KCN (Pmmn), +2.25% shear strain between [001] and [100]
functional: PBEsol
remark: without LO-TO splitting
maximum zone-center phonon frequency (no LO-TO splitting): 2098 cm^-1

tetragonal CaAg₂SnTe₄ (I4̄2m)
functional: SevenNet-l3i5 (machine-learned potential)
remark: without LO-TO splitting
maximum zone-center phonon frequency (no LO-TO splitting): 181 cm^-1

tetragonal ZrHf₂Ru (P4mm)
functional: HSE06
remark: without LO-TO splitting
maximum zone-center phonon frequency (no LO-TO splitting): 206 cm^-1

hexagonal Cr₃N (P6₃22), -3% (0001) biaxial strain
functional: HSE12s
remark: without LO-TO splitting
maximum zone-center phonon frequency (no LO-TO splitting): 697 cm^-1

Au2CdI4 (I-42m), on the lattice of Ag2CdI4
functional: B3LYP+SOC
remark: without LO-TO splitting
maximum zone-center phonon frequency (no LO-TO splitting): 122 cm^-1

Ta4NbTiC3 (P3m1)
functional: MACE-MPA-0 (machine-learned potential)
remark: without LO-TO splitting
maximum zone-center phonon frequency (no LO-TO splitting): 580 cm^-1

monoclinic Ca₂Pb₃O₈ (C2/m), P = 15 GPa
functional: PBEsol
remark: without LO-TO splitting
maximum zone-center phonon frequency (no LO-TO splitting): 613 cm^-1

tetragonal SnPtO₄ (I4₁md)
functional: r2SCAN
remark: without LO-TO splitting
maximum zone-center phonon frequency (no LO-TO splitting): 788 cm^-1